{"formula": "borophosphosilicate glass (BPSG) with 3 B and 2 P atoms per 14 Si atoms (Si28B6P4O75 cell)", "case": "reaction P=O + H2O → P(OH)-OH of one molecule with one P=O bond, at one 1.46 Å bond picked for a low transition state, with the attacked P bonded to 4 O, and the double bond's O to 1 P, in the product", "xc": "r2SCAN+rVV10", "remark": "the glass is a bond-switching model; other bonds change too", "distance from the attacked P to the double bond's O [Å]": 1.60, "distance of the molecule's oxygen atom from the attacked phosphorus atom [Å]": 1.78, "distance between the attacking molecule's oxygen and the transferring hydrogen [Å]": 2.28, "distance from the double bond's O to the transferred H [Å]": 0.98}
{"formula": "P-doped amorphous SiO2 (PSG) with eight Si atoms for every P atom (simulation cell Si32P4O74)", "case": "reaction P=O + NH3 → P(NH2)-OH of one molecule with one P=O bond, at one 1.46 Å bond picked as typical, with the attacked P bonded to O at 1.46, O at 1.55, O at 1.57 and O at 1.58 Å, and the double bond's O to 1 P, with the molecule beside it, before it reacts", "xc": "r2SCAN+rVV10", "remark": "the glass is a bond-switching model; other bonds change too", "distance from the attacked P to the double bond's O [Å]": 1.46, "distance of the molecule's nitrogen atom from the attacked phosphorus atom [Å]": 3.52, "distance between the attacking molecule's nitrogen and the transferring hydrogen [Å]": 1.02, "distance from the double bond's O to the transferred H [Å]": 3.58}